Relaxed structures from a DFT study of Ge on Si's site near the interface of SiO2 on Si0.75Ge0.25(110) strained to Si

They can include metastable forms and reference structures, such as a clean host or a free molecule. Learned potentials proposed many of the starting structures, and made any amorphous part.

A periodic cell (Ge25H6O73Si127), relaxed in r2SCAN:
231
Lattice="10.8886 0 0 0 11.5491 0 -0.1192 0.8476 31.2664" pbc="T T T"
Si 1.513 4.096 0.531
Si 1.499 0.328 0.607
Si 7.94 2.169 0.623
Si 7.978 6.084 0.597
Si 2.864 6.042 0.672
Si 1.468 7.906 0.652
Si 2.732 9.888 0.7
Si 2.909 2.207 0.763
Si 6.69 4.144 0.82
Si 6.723 8.04 0.827
Si 8.082 9.943 0.794
Si 6.642 0.223 0.854
Si 0.023 4.133 2.446
Si 9.497 6.036 2.447
Si 0.01 0.317 2.499
Si 9.498 2.215 2.451
Ge 0.018 7.962 2.568
Si 9.545 9.938 2.612
Si 4.03 6.058 2.707
Si 3.994 9.917 2.69
Si 5.352 0.261 2.781
Si 4.049 2.194 2.782
Ge 5.41 4.135 2.799
Ge 5.401 8.004 2.78
Si 1.238 0.289 4.541
Si 8.163 2.212 4.466
Si 1.283 4.178 4.486
Si 8.202 6.061 4.484
Si 6.786 0.308 4.617
Ge 2.614 2.218 4.64
Si 2.668 6.064 4.601
Si 1.298 7.96 4.61
Ge 2.645 9.919 4.632
Ge 8.186 9.921 4.595
Si 6.856 4.147 4.655
Si 6.823 7.963 4.664
Si 10.85 0.268 6.514
Ge 9.463 2.193 6.487
Ge -0.022 4.174 6.495
Si 4.076 6.066 6.507
Si 9.492 6.111 6.463
Si 5.453 0.282 6.558
Ge 4.07 2.232 6.591
Si 5.466 4.168 6.553
Si 5.429 7.996 6.566
Si 10.861 8.002 6.552
Si 4.075 9.923 6.564
Si 9.509 9.912 6.579
Ge 8.115 6.091 8.423
Ge 1.336 0.297 8.487
Si 6.781 0.295 8.49
Si 2.697 2.249 8.536
Si 8.116 2.22 8.477
Si 1.328 4.136 8.487
Si 6.764 4.132 8.495
Ge 2.715 6.078 8.481
Si 1.334 8.023 8.482
Si 6.738 8.035 8.524
Si 2.733 9.904 8.508
Si 8.137 9.927 8.497
Ge 5.401 0.298 10.449
Si 9.471 2.225 10.412
Si -0.026 4.121 10.416
Si 4.068 6.119 10.447
Ge 9.53 6.099 10.404
Si 0.009 8.052 10.435
Si 9.506 9.93 10.414
Si 10.835 0.31 10.456
Si 4.004 2.236 10.474
Ge 5.412 4.159 10.469
Si 5.424 8.022 10.485
Si 4.025 9.899 10.484
Si 2.66 2.228 12.4
Si 8.128 2.23 12.359
Si 1.294 4.141 12.366
Si 6.778 4.138 12.428
Ge 2.649 6.105 12.362
Ge 8.142 6.09 12.409
Si 6.733 8.028 12.449
Si 1.288 8.062 12.418
Ge 8.172 9.928 12.397
Si 2.674 9.954 12.424
Si 1.313 11.856 12.389
Si 6.786 11.859 12.397
Si 4.078 2.196 14.278
Ge 9.508 2.26 14.31
Si 5.39 4.135 14.324
Si 0.017 4.178 14.341
Si 9.53 6.105 14.348
Si 5.419 11.854 14.3
Ge 4.043 6.112 14.358
Si -0.022 8.018 14.387
Si 5.345 8.099 14.366
Si 9.498 9.91 14.394
Si 3.974 9.99 14.404
Ge 0.024 11.838 14.422
Si 1.54 4.018 16.144
Ge 7.977 6.177 16.154
Si 8.039 9.967 16.235
Si 6.731 11.888 16.243
Si 2.898 2.161 16.279
Ge 8.13 2.281 16.302
Si 6.69 4.185 16.256
Si 2.709 6.024 16.333
Si 6.604 8.107 16.334
Ge 1.296 8.002 16.415
Si 2.682 9.973 16.43
Si 1.357 11.934 16.439
O 10.582 5.495 17.822
Si 0.328 4.036 18.093
Si 9.246 6.39 18.098
Si 9.337 10.061 18.146
Si 5.478 11.834 18.223
Si 4.217 2.247 18.259
Si 9.351 2.683 18.321
Si 5.578 4.172 18.335
Si 4.057 5.987 18.262
Si 5.269 7.973 18.348
Si 10.643 8.2 18.282
Si 4.042 10.003 18.402
Si -0.005 11.722 18.413
O 9.972 1.371 19.086
H 3.275 2.231 19.417
O 8.403 5.818 19.362
O 1.181 4.095 19.493
O 6.473 11.813 19.541
Ge 7.793 4.126 19.56
O 3.097 5.937 19.598
O 8.472 10.098 19.554
O 0.955 11.237 19.621
O 6.076 7.715 19.777
O 3.32 10.254 19.875
Si 1.89 5.239 20.412
Si 0.3 7.895 20.537
Si 7.41 10.88 20.475
Si 1.915 10.471 20.664
O 0.843 6.388 20.838
O 1.353 9.014 21.075
O 8.263 3.945 21.264
H 9.925 8.065 21.274
Si 6.072 8.214 21.308
O 6.592 9.748 21.294
O 8.092 11.88 21.541
O 2.445 4.53 21.737
O 4.597 8.224 21.994
O 1.962 11.358 22
O 6.943 7.206 22.246
O 4.901 3.905 22.515
O 3.023 2.062 22.552
Si 3.309 3.641 22.739
Si 8.683 4.515 22.706
O 9.137 6.084 22.818
Si 7.668 0.786 23.034
O 6.54 1.934 23.013
Si 2.042 0.931 23.161
O 9.906 3.651 23.315
Si 8.103 7.2 23.393
Si 6.057 3.377 23.537
O 0.646 1.626 23.589
O 7.339 4.35 23.625
Si 4.443 8.316 23.606
O 8.428 8.796 23.605
O 8.967 1.247 23.844
O 7.007 11.086 23.781
O 3.234 9.291 24.006
Si 10.168 2.276 24.131
O 4.088 6.841 24.199
O 5.839 8.845 24.246
O 2.93 3.993 24.28
Si 7.251 9.63 24.391
O 2.648 11.781 24.496
H 0.39 9.157 24.827
O 0.79 10.029 24.84
O 5.369 3.307 25.012
O 7.868 6.766 24.96
Si 2.384 10.257 24.991
Si 3.916 3.782 25.557
O 10.148 2.568 25.734
Si 3.594 6.683 25.739
O 1.992 6.95 25.838
O 7.63 9.844 25.951
O 10.287 7.157 26.107
Si 8.812 6.458 26.241
O 9.083 4.872 26.334
O 3.989 5.22 26.306
H 6.731 12.2 26.416
O 3.325 2.654 26.532
O 2.864 10.021 26.525
O 4.358 7.827 26.573
Si 9.48 3.426 26.933
Si 0.797 7.027 26.921
Si 6.805 10.841 26.951
O 5.332 10.244 27.142
Si 4.081 9.262 27.271
O 8.145 2.783 27.606
O 8.103 7.033 27.575
O 1.393 1.299 27.78
Si 2.672 2.267 27.945
O 0.867 5.744 27.874
O 1.014 8.29 27.892
O 10.495 3.555 28.194
O 7.494 10.86 28.415
O 9.879 12.024 28.532
O 2.191 3.625 28.697
O 9.692 9.421 28.711
Si 0.801 4.445 28.808
O 3.868 8.891 28.836
O 3.745 1.471 28.863
O 7.39 4.947 28.896
Si 0.552 12.121 28.949
Si 7.466 3.347 28.969
Si 7.426 6.547 28.955
O 5.943 2.831 29.061
O 5.919 7.139 29.066
Si 0.366 9.178 29.058
O 1.123 10.611 29.124
Si 8.942 10.811 29.078
Si 4.775 7.992 29.839
Si 4.816 2.064 29.917
O 8.317 2.915 30.295
O 8.321 6.984 30.252
O 0.67 1.334 30.378
O 0.559 4.853 30.357
O 0.484 8.515 30.526
O 3.789 6.99 30.65
O 8.86 10.921 30.684
O 5.532 0.908 30.789
O 5.527 9.007 30.845
H 3.563 10.748 30.832
O 4.017 3.06 30.913
H 5.593 5.034 30.973

A periodic cell (Ge25H6O73Si127), relaxed in HSE06:
231
Lattice="10.8886 0 0 0 11.5491 0 -0.1192 0.8476 31.2664" pbc="T T T"
Si 1.5 0.322 0.633
Si 1.516 4.093 0.552
Si 7.968 6.087 0.616
Si 7.929 2.172 0.665
Si 2.864 6.041 0.683
Si 1.467 7.904 0.66
Si 2.729 9.884 0.729
Si 2.902 2.203 0.792
Si 6.682 4.147 0.845
Si 6.713 8.042 0.837
Si 8.065 9.95 0.8
Si 6.625 0.228 0.875
Si -0.003 0.314 2.51
Si 9.491 2.215 2.478
Si 0.012 4.133 2.454
Si 9.486 6.034 2.461
Ge 0.008 7.96 2.573
Si 9.533 9.937 2.615
Si 4.021 6.061 2.72
Si 3.984 9.916 2.714
Si 5.34 0.258 2.802
Si 4.048 2.193 2.802
Ge 5.401 4.14 2.821
Ge 5.393 8.006 2.794
Si 1.224 0.286 4.548
Si 8.15 2.21 4.479
Si 1.272 4.18 4.489
Si 8.193 6.06 4.493
Si 6.776 0.306 4.63
Ge 2.599 2.217 4.65
Si 2.656 6.064 4.607
Si 1.286 7.958 4.617
Ge 8.177 9.92 4.6
Si 6.851 4.147 4.671
Si 6.816 7.96 4.675
Ge 2.631 9.917 4.65
Si 10.836 0.264 6.516
Ge 9.451 2.189 6.495
Ge 10.853 4.173 6.495
Si 4.067 6.065 6.507
Si 9.481 6.112 6.466
Si 5.443 0.279 6.568
Ge 4.06 2.23 6.597
Si 5.456 4.167 6.56
Si 5.419 7.994 6.571
Si 10.847 8.002 6.555
Si 4.067 9.92 6.576
Si 9.497 9.91 6.583
Ge 8.102 6.09 8.422
Ge 1.325 0.294 8.483
Si 6.771 0.292 8.496
Si 2.682 2.248 8.538
Si 8.104 2.215 8.481
Si 1.315 4.133 8.483
Si 6.754 4.128 8.498
Ge 2.698 6.078 8.474
Si 1.318 8.025 8.481
Si 6.725 8.036 8.527
Si 2.72 9.901 8.512
Si 8.124 9.926 8.496
Si 9.461 2.219 10.41
Si -0.038 4.115 10.408
Si 4.053 6.119 10.432
Ge 9.521 6.096 10.399
Si -0.009 8.058 10.431
Si 9.486 9.935 10.413
Ge 5.382 0.297 10.451
Si 10.828 0.304 10.45
Si 3.986 2.232 10.473
Ge 5.393 4.155 10.463
Si 5.403 8.022 10.48
Si 4.008 9.896 10.484
Si 8.109 2.23 12.346
Si 1.29 4.133 12.346
Ge 2.634 6.108 12.343
Si 2.649 2.22 12.399
Si 6.757 4.131 12.418
Ge 8.108 6.094 12.385
Si 6.714 8.032 12.435
Si 1.275 8.066 12.406
Si 2.676 9.943 12.434
Ge 8.136 9.937 12.389
Si 1.307 11.845 12.381
Si 6.75 11.875 12.41
Si 4.02 2.216 14.311
Ge 9.483 2.262 14.297
Si 5.369 4.132 14.31
Si -0.02 4.193 14.289
Ge 4.053 6.12 14.317
Si 9.509 6.104 14.305
Si 5.389 11.87 14.327
Si -0.048 8.02 14.36
Si 5.388 8.08 14.386
Si 9.46 9.898 14.377
Si 3.999 9.97 14.408
Ge -0.016 11.82 14.385
Si 1.418 4.147 16.145
Ge 8.06 6.106 16.193
Si 2.743 2.216 16.271
Ge 8.069 2.292 16.27
Si 6.645 4.189 16.254
Si 2.707 6.07 16.269
Si 8.052 9.936 16.255
Si 6.723 11.856 16.261
Ge 1.303 8.02 16.361
Si 6.658 8.051 16.369
Si 2.695 9.98 16.412
Si 1.326 11.903 16.374
Si 0.131 4.321 18.039
Si 9.479 6.08 18.076
Si 4.084 2.193 18.211
Si 9.392 2.686 18.214
Si 3.992 6.003 18.225
Si 9.38 9.927 18.162
Si 5.439 11.818 18.218
Si 5.398 4.125 18.26
Si 10.699 8.02 18.267
Si 0.019 11.649 18.344
Si 5.277 7.943 18.35
Si 4.035 9.972 18.402
O 9.997 1.343 18.907
H 3.162 2.169 19.384
O 1.023 4.316 19.437
O 8.556 5.747 19.4
O 8.491 10.085 19.541
O 6.451 11.774 19.519
O 6.348 4.06 19.605
O 3.032 6.014 19.562
O 1.003 11.296 19.575
Ge 8.109 4.049 19.717
O 6.076 7.693 19.78
O 3.302 10.21 19.87
Si 1.863 5.303 20.413
Si 7.416 10.867 20.447
Si 0.303 7.901 20.563
Si 1.907 10.508 20.647
O 0.908 6.458 21.003
O 1.271 9.094 21.075
H 9.883 8.062 21.217
Si 6.103 8.197 21.308
O 6.625 9.73 21.28
O 8.621 3.854 21.372
O 8.091 11.889 21.496
O 2.466 4.466 21.639
O 4.634 8.216 22
O 1.959 11.397 21.98
O 6.984 7.212 22.258
O 4.916 3.912 22.495
O 3.043 2.064 22.559
Si 3.328 3.644 22.701
Si 8.803 4.523 22.815
O 9.182 6.108 22.869
Si 7.699 0.808 22.994
O 6.557 1.939 22.992
Si 2.061 0.939 23.166
Si 8.12 7.202 23.427
Si 6.076 3.386 23.504
O 0.68 1.633 23.643
O 10.001 3.738 23.551
O 7.367 4.349 23.573
Si 4.472 8.326 23.606
O 8.452 8.79 23.646
O 9.003 1.308 23.768
O 7.079 11.103 23.764
O 3.26 9.297 23.991
Si 10.208 2.275 24.205
O 2.949 4.022 24.238
O 4.106 6.861 24.205
O 5.862 8.875 24.24
Si 7.276 9.652 24.394
O 2.683 11.774 24.483
H 0.44 9.152 24.787
O 0.824 10.026 24.838
O 5.385 3.322 24.98
O 7.874 6.743 24.984
Si 2.416 10.256 24.983
Si 3.928 3.793 25.518
Si 3.606 6.688 25.738
O 10.126 2.471 25.819
O 2.005 6.95 25.855
O 7.631 9.878 25.954
O 10.294 7.109 26.12
O 4.002 5.22 26.282
Si 8.819 6.42 26.261
O 9.077 4.83 26.351
H 6.68 12.212 26.413
O 3.324 2.67 26.497
O 2.902 10.018 26.513
O 4.375 7.822 26.577
Si 0.805 7.021 26.932
Si 9.481 3.397 26.977
Si 6.804 10.861 26.959
O 5.356 10.225 27.19
Si 4.1 9.251 27.281
O 8.119 7.004 27.596
O 8.151 2.774 27.671
O 1.425 1.301 27.793
Si 2.697 2.283 27.923
O 0.889 5.757 27.903
O 0.993 8.299 27.886
O 10.51 3.566 28.216
O 7.522 10.911 28.403
O 9.912 12.038 28.559
O 2.213 3.635 28.674
O 9.696 9.445 28.735
O 3.782 1.502 28.836
Si 0.825 4.449 28.817
O 3.87 8.865 28.839
O 7.409 4.948 28.945
Si 7.478 3.353 29.025
Si 7.435 6.545 28.98
Si 0.586 12.122 28.962
O 5.954 2.856 29.12
O 5.927 7.13 29.084
Si 0.37 9.187 29.062
O 1.142 10.609 29.125
Si 8.955 10.839 29.09
Si 4.777 7.978 29.85
Si 4.812 2.078 29.935
O 8.326 2.924 30.349
O 8.319 6.993 30.278
O 0.708 1.324 30.393
O 0.592 4.841 30.369
O 0.498 8.524 30.527
O 3.792 6.984 30.667
O 8.836 10.941 30.691
O 5.513 0.921 30.814
O 3.987 3.055 30.923
O 5.523 8.997 30.854
H 3.565 10.751 30.865
H 5.583 5.024 31.001

A periodic cell (Ge25H6O73Si127), relaxed in HSE06:
231
Lattice="10.8886 0 0 0 11.5491 0 -0.1192 0.8476 31.2664" pbc="T T T"
Si 1.495 4.09 0.532
Si 1.493 0.326 0.638
Si 7.937 2.169 0.622
Si 7.96 6.082 0.632
Si 2.847 6.037 0.676
Si 1.457 7.904 0.67
Si 2.722 9.884 0.723
Si 6.627 0.229 0.847
Si 2.902 2.208 0.769
Si 6.683 4.137 0.839
Si 8.056 9.939 0.807
Si 6.701 8.034 0.85
Si -0.001 0.312 2.516
Si 9.49 2.209 2.454
Si 0.014 4.125 2.451
Si 9.489 6.028 2.465
Ge 0.006 7.958 2.582
Si 9.533 9.935 2.617
Si 4.018 6.047 2.71
Si 3.987 9.914 2.704
Si 5.346 0.257 2.781
Si 4.044 2.187 2.787
Ge 5.403 4.128 2.815
Ge 5.384 7.996 2.801
Si 1.231 0.279 4.549
Si 8.157 2.201 4.462
Si 1.279 4.168 4.484
Si 8.199 6.05 4.493
Si 6.78 0.3 4.616
Ge 2.608 2.208 4.646
Si 2.663 6.053 4.603
Si 1.296 7.951 4.617
Ge 2.641 9.912 4.645
Ge 8.18 9.913 4.601
Si 6.856 4.137 4.665
Si 6.821 7.951 4.674
Si 10.848 0.253 6.515
Ge 9.463 2.178 6.477
Ge -0.022 4.16 6.493
Si 4.078 6.052 6.502
Si 9.495 6.099 6.461
Si 5.456 0.268 6.56
Ge 4.073 2.218 6.594
Si 5.467 4.155 6.558
Si 5.431 7.981 6.572
Si 10.86 7.99 6.554
Si 4.081 9.909 6.569
Si 9.509 9.899 6.581
Ge 8.121 6.075 8.418
Ge 1.343 0.278 8.477
Si 6.79 0.277 8.487
Si 2.701 2.233 8.54
Si 8.122 2.201 8.464
Si 1.334 4.117 8.48
Si 6.772 4.113 8.493
Ge 2.716 6.063 8.474
Si 1.335 8.011 8.48
Si 6.746 8.02 8.524
Si 2.739 9.885 8.507
Si 8.144 9.911 8.497
Si -0.037 0.285 10.444
Si 9.484 2.2 10.389
Si -0.013 4.095 10.407
Si 4.08 6.102 10.43
Ge 9.547 6.077 10.389
Si 0.014 8.041 10.433
Si 9.507 9.918 10.416
Ge 5.406 11.828 10.444
Si 4.012 2.215 10.476
Ge 5.418 4.138 10.463
Si 5.433 8.003 10.48
Si 4.035 9.875 10.476
Si 8.135 2.206 12.319
Si 1.324 4.112 12.344
Ge 2.667 6.085 12.344
Si 2.683 2.201 12.41
Si 6.788 4.111 12.417
Ge 8.142 6.071 12.376
Si 1.307 8.044 12.405
Si 6.746 8.006 12.437
Si 2.71 9.918 12.426
Ge 8.163 9.92 12.399
Si 1.345 11.821 12.365
Si 6.769 11.855 12.407
Ge 9.525 2.238 14.248
Si 4.049 2.203 14.334
Si 5.413 4.105 14.323
Si 0.019 4.167 14.286
Ge 4.075 6.082 14.33
Si 9.557 6.084 14.284
Si 5.407 11.843 14.327
Si -0.01 8.004 14.361
Si 5.418 8.04 14.388
Si 4.037 9.93 14.399
Si 9.502 9.884 14.384
Ge 0.039 11.806 14.371
Ge 8.167 2.225 16.235
Si 1.392 4.117 16.196
Si 6.743 4.141 16.238
Ge 8.115 6.081 16.163
Si 6.77 11.837 16.233
Si 2.805 2.236 16.326
Si 2.702 6.035 16.272
Si 8.083 9.905 16.257
Si 1.425 11.873 16.339
Ge 1.318 7.997 16.382
Si 6.7 8.015 16.365
Si 2.749 9.937 16.408
Si 0.086 4.264 18.106
Si 9.464 6.036 18.09
Si 9.413 2.558 18.238
Si 5.492 4.221 18.246
Si 4.004 6.032 18.211
Si 9.417 9.889 18.16
Si 5.509 11.834 18.205
Si 4.206 2.241 18.265
Si 5.312 7.951 18.348
Si 10.706 7.969 18.293
Si 0.126 11.552 18.268
Si 4.095 9.991 18.4
O 10.168 1.263 18.836
O 8.236 2.913 19.278
O 8.432 5.809 19.349
H 3.307 2.231 19.453
O 1.043 4.286 19.459
O 1.108 11.175 19.491
O 6.495 11.749 19.513
O 3.064 5.982 19.555
O 8.566 10.108 19.556
Ge 7.419 4.406 19.747
O 6.053 7.648 19.806
O 3.415 10.209 19.899
Si 1.891 5.279 20.414
Si 7.46 10.862 20.45
Si 0.361 7.887 20.583
Si 1.987 10.473 20.632
O 0.944 6.433 21.016
O 1.38 9.048 21.069
H 9.965 8.075 21.279
Si 6.088 8.207 21.319
O 6.649 9.716 21.251
O 7.789 4.3 21.444
O 8.092 11.873 21.533
O 2.517 4.449 21.629
O 1.958 11.412 21.935
O 4.62 8.248 22.01
O 6.955 7.229 22.29
O 3.07 2.053 22.577
O 4.935 3.917 22.563
Si 3.34 3.635 22.722
Si 8.542 4.586 22.824
Si 7.677 0.785 23.023
O 6.604 1.979 23.03
O 9.113 6.109 22.976
Si 2.026 0.952 23.129
O 9.77 3.594 23.163
O 0.642 1.699 23.524
Si 8.083 7.264 23.468
Si 6.056 3.372 23.616
Si 4.44 8.345 23.615
O 8.414 8.855 23.634
O 8.999 1.174 23.841
O 6.955 11.115 23.761
O 7.319 4.345 23.884
O 3.234 9.326 23.99
Si 10.133 2.29 24.062
O 2.903 4.031 24.237
O 4.064 6.877 24.205
O 5.829 8.87 24.271
Si 7.225 9.681 24.405
O 2.572 11.782 24.475
O 0.775 9.991 24.841
H 0.384 9.119 24.889
O 5.284 3.223 25.04
O 7.83 6.871 25.039
Si 2.359 10.258 24.983
Si 3.849 3.783 25.538
O 10.104 2.657 25.653
Si 3.575 6.694 25.739
O 1.975 6.958 25.859
O 7.611 9.922 25.953
O 10.279 7.198 26.148
O 9.063 4.934 26.345
O 3.967 5.222 26.276
Si 8.797 6.519 26.287
O 3.2 2.686 26.506
O 2.865 10.027 26.51
H 6.67 12.248 26.472
O 4.339 7.827 26.586
Si 9.466 3.476 26.897
Si 0.792 7.053 26.951
Si 6.776 10.879 26.976
O 5.321 10.246 27.161
Si 4.07 9.266 27.275
O 8.149 2.823 27.598
O 8.11 7.072 27.635
O 1.372 1.306 27.828
O 0.862 5.783 27.916
O 1.016 8.319 27.913
Si 2.639 2.29 27.951
O 10.502 3.584 28.141
O 7.486 10.874 28.426
O 9.865 12.03 28.572
O 2.173 3.642 28.715
O 9.688 9.432 28.727
O 3.758 1.518 28.829
Si 0.784 4.462 28.812
O 3.867 8.895 28.841
O 7.39 4.965 28.913
Si 7.474 3.368 28.971
Si 7.417 6.561 28.994
Si 0.534 12.126 28.993
O 5.954 2.85 29.073
O 5.908 7.139 29.094
Si 0.358 9.191 29.082
Si 8.928 10.812 29.096
O 1.109 10.622 29.164
Si 4.813 2.087 29.909
Si 4.759 7.994 29.852
O 8.319 2.934 30.298
O 8.305 6.987 30.295
O 0.651 1.331 30.421
O 0.533 4.838 30.366
O 0.475 8.523 30.545
O 3.766 6.996 30.654
O 8.83 10.901 30.699
O 5.517 0.927 30.784
O 3.999 3.062 30.912
O 5.508 8.997 30.87
H 3.554 10.749 30.856
H 5.585 5.035 30.994

A periodic cell (Ge24H6O73Si128), relaxed in r2SCAN:
231
Lattice="10.8886 0 0 0 11.5491 0 -0.1192 0.8476 31.2664" pbc="T T T"
Si 1.515 4.095 0.539
Si 1.497 0.327 0.608
Si 7.934 2.168 0.638
Si 7.974 6.086 0.605
Si 1.467 7.904 0.646
Si 2.864 6.04 0.676
Si 2.729 9.887 0.703
Si 2.905 2.204 0.772
Si 6.686 4.145 0.825
Si 6.719 8.043 0.826
Si 8.078 9.947 0.793
Si 6.632 0.223 0.857
Si 0.017 4.132 2.448
Si 0.003 0.315 2.498
Si 9.493 2.214 2.461
Si 9.492 6.037 2.453
Ge 0.014 7.962 2.564
Si 9.538 9.936 2.613
Si 4.025 6.061 2.712
Si 3.986 9.916 2.695
Si 5.346 0.26 2.785
Si 4.046 2.194 2.788
Ge 5.404 4.138 2.802
Ge 5.397 8.007 2.78
Si 1.231 0.288 4.541
Si 8.155 2.211 4.473
Si 1.276 4.177 4.487
Si 8.194 6.062 4.487
Si 6.778 0.306 4.622
Ge 2.606 2.218 4.643
Si 2.661 6.064 4.603
Si 1.29 7.961 4.61
Ge 2.637 9.918 4.636
Ge 8.179 9.921 4.597
Si 6.849 4.147 4.657
Si 6.816 7.964 4.666
Si 10.84 0.268 6.513
Ge 9.454 2.192 6.493
Ge 10.857 4.173 6.494
Si 4.067 6.066 6.508
Si 9.483 6.111 6.465
Si 5.444 0.281 6.564
Ge 4.061 2.231 6.595
Si 5.457 4.167 6.555
Si 5.421 7.995 6.568
Si 10.851 8.002 6.551
Si 4.066 9.923 6.57
Si 9.499 9.913 6.581
Ge 8.106 6.091 8.424
Ge 1.324 0.297 8.485
Si 6.771 0.295 8.497
Si 2.685 2.249 8.539
Si 8.108 2.218 8.485
Si 1.316 4.135 8.484
Si 6.756 4.13 8.496
Ge 2.7 6.078 8.478
Si 1.32 8.025 8.484
Si 6.729 8.035 8.527
Si 2.72 9.905 8.512
Si 8.127 9.928 8.499
Si 9.462 2.222 10.423
Si -0.036 4.119 10.413
Si 4.054 6.119 10.439
Ge 9.52 6.098 10.403
Si -0.008 8.058 10.437
Si 9.487 9.937 10.421
Ge 5.388 0.3 10.457
Si 10.83 0.306 10.458
Si 3.991 2.234 10.477
Ge 5.397 4.157 10.463
Si 5.405 8.024 10.483
Si 4.01 9.902 10.488
Si 2.653 2.223 12.409
Si 8.113 2.232 12.369
Si 1.291 4.136 12.355
Si 6.758 4.134 12.42
Ge 2.637 6.108 12.353
Ge 8.11 6.096 12.39
Si 6.716 8.035 12.442
Si 1.279 8.065 12.415
Si 2.678 9.947 12.443
Ge 8.141 9.939 12.4
Si 1.306 11.85 12.394
Si 6.753 11.875 12.42
Si 4.023 2.217 14.325
Ge 9.476 2.265 14.335
Si 5.37 4.136 14.314
Si -0.019 4.189 14.301
Ge 4.05 6.119 14.332
Si 9.511 6.104 14.31
Si 5.394 11.872 14.342
Si -0.043 8.02 14.373
Si 5.384 8.08 14.395
Si 9.469 9.905 14.39
Si 3.997 9.973 14.425
Ge -0.013 11.831 14.405
Si 1.413 4.14 16.166
Ge 8.057 6.108 16.194
Si 2.751 2.219 16.295
Ge 8.094 2.304 16.336
Si 6.652 4.185 16.253
Si 2.711 6.059 16.291
Si 8.054 9.947 16.266
Si 6.732 11.876 16.278
Ge 1.307 8.012 16.38
Si 6.665 8.056 16.373
Si 2.686 9.982 16.433
Si 1.317 11.913 16.407
Si 0.117 4.277 18.056
Si 9.487 6.051 18.063
Si 4.096 2.202 18.244
Si 4.003 6.003 18.249
Si 9.379 9.924 18.175
Si 5.445 11.822 18.234
Si 5.427 4.13 18.272
Si 10.691 8.007 18.278
Si 9.323 2.712 18.354
Si 5.288 7.943 18.352
Si 4.042 9.971 18.415
Si -0.002 11.668 18.381
O 9.966 1.337 18.981
H 3.177 2.183 19.422
O 1.033 4.308 19.445
O 8.54 5.668 19.374
O 6.459 11.781 19.539
O 6.458 4.057 19.573
O 3.038 6.027 19.588
O 8.478 10.054 19.554
O 1.003 11.295 19.596
Si 8.074 4.146 19.777
O 6.097 7.681 19.783
O 3.31 10.194 19.891
Si 1.862 5.301 20.423
Si 7.416 10.857 20.46
Si 0.295 7.893 20.572
Si 1.91 10.497 20.659
O 0.892 6.446 21.02
O 1.265 9.084 21.092
H 9.871 8.056 21.221
O 8.517 3.955 21.318
Si 6.096 8.193 21.31
O 6.607 9.731 21.298
O 8.11 11.867 21.512
O 2.464 4.459 21.649
O 4.621 8.199 21.995
O 1.983 11.384 21.995
O 6.98 7.202 22.257
O 4.927 3.928 22.494
O 3.078 2.056 22.576
Si 3.338 3.644 22.707
Si 8.791 4.539 22.797
O 9.191 6.117 22.875
Si 7.7 0.8 23
O 6.571 1.948 22.972
Si 2.084 0.933 23.174
Si 8.12 7.214 23.423
Si 6.083 3.387 23.505
O 10.001 3.708 23.454
O 0.696 1.633 23.629
O 7.38 4.347 23.592
Si 4.458 8.314 23.603
O 8.441 8.807 23.638
O 9.008 1.292 23.781
O 7.053 11.114 23.78
O 3.233 9.273 23.992
Si 10.217 2.272 24.176
O 2.953 4.025 24.244
O 4.118 6.841 24.205
O 5.845 8.878 24.238
Si 7.259 9.656 24.399
O 2.688 11.764 24.499
H 0.397 9.166 24.799
O 0.802 10.035 24.837
O 5.39 3.314 24.98
O 7.863 6.758 24.979
Si 2.399 10.243 24.986
Si 3.932 3.787 25.524
Si 3.614 6.679 25.74
O 10.146 2.506 25.785
O 2.012 6.948 25.843
O 7.619 9.868 25.963
O 10.296 7.132 26.096
Si 8.822 6.438 26.249
O 9.088 4.846 26.332
O 4.008 5.213 26.297
H 6.689 12.212 26.424
O 3.33 2.657 26.495
O 2.876 10 26.519
O 4.383 7.82 26.576
Si 0.806 7.023 26.915
Si 9.483 3.407 26.955
Si 6.792 10.858 26.967
O 5.334 10.238 27.184
Si 4.087 9.247 27.281
O 8.146 2.775 27.63
O 8.127 7.019 27.588
O 1.409 1.301 27.766
Si 2.687 2.273 27.917
O 0.872 5.747 27.876
O 1.001 8.295 27.878
O 10.5 3.556 28.21
O 7.5 10.897 28.42
O 9.893 12.037 28.533
O 2.206 3.63 28.67
O 9.69 9.438 28.711
O 3.762 1.482 28.837
Si 0.815 4.446 28.807
O 3.856 8.863 28.84
O 7.407 4.946 28.914
Si 0.569 12.126 28.94
Si 7.471 3.347 28.99
Si 7.437 6.546 28.966
Si 0.365 9.184 29.049
O 5.944 2.845 29.079
O 5.928 7.135 29.07
O 1.131 10.613 29.111
Si 8.949 10.832 29.081
Si 4.776 7.979 29.844
Si 4.812 2.068 29.916
O 8.321 2.911 30.314
O 8.327 6.991 30.263
O 0.692 1.339 30.369
O 0.578 4.849 30.356
O 0.487 8.519 30.516
O 3.799 6.975 30.661
O 8.865 10.937 30.688
O 5.523 0.911 30.79
O 5.524 9.005 30.843
H 3.561 10.75 30.835
O 4 3.056 30.908
H 5.591 5.028 30.976
